First-principles data

[DFT (r2SCAN)] InGaZnO4 (amorphous, low density, 5.24 g/cm³), O atom (bonded to 2 In and 1 Ga; 3.54 Å from the defect) at interstitial H (charge +1; as a hydroxyl; nearest metals Zn at 2.5 Å, In at 2.7 Å, Ga at 3.2 Å, Ga at 3.4 Å and Zn at 3.5 Å) (remark: such values missed their lab check; a learned potential made the glass): ¹⁷O quadrupolar coupling constant C_Q = 4.06 MHz, quadrupole asymmetry parameter η = 0.50